We ran PBEsol on the point defect Nb(Sn) in α-Sn in Fd3̄m (1 in 32) and found that its density of states N(E) averaged over approximately E_F ± 0.4 eV is 0.263 states/eV per atom.

We ran r2SCAN on KFeAs in P4/nmm and found that its density of states N(E) averaged over approximately E_F ± 0.4 eV is 0.741 states/eV per atom, its spin polarisation near the Fermi level is -14.30 % and its maximum spin magnetic moment on a single atom is 1.977 μB.

We ran HISS on the neutral point defect v(Ag) (site 1 of 4) in MgAg₈Sn₂ in P1̄ (33-atom cell) and found that its density of states N(E) averaged over approximately E_F ± 0.4 eV is 0.236 states/eV per atom.

We ran HISS on the neutral point defect v(Zn) (6-fold site) in Zn₁₃Al₂ in R3̄m (30-atom cell) and found that its density of states N(E) averaged over approximately E_F ± 0.4 eV is 0.299 states/eV per atom.

We ran r2SCAN on Pd₃Te₈ in R3̄ and found that its density of states N(E) averaged over approximately E_F ± 0.4 eV is 0.505 states/eV per atom.

We ran HISS on Sr2Cu4GeP3 in P-4m2 and found that its density of states N(E) averaged over approximately E_F ± 0.4 eV is 0.224 states/eV per atom.

We ran HSE12s on the neutral point defect v(N) in Zr₄GaSnN₂ in P6̄m2 (32-atom cell) and found that its density of states N(E) averaged over approximately E_F ± 0.4 eV is 0.415 states/eV per atom.

We ran TASK on Zn substituting for Pt in La2Pt2Pd4B in I4/mmm (1 in 8) and found that its density of states N(E) averaged over approximately E_F ± 0.4 eV is 0.309 states/eV per atom.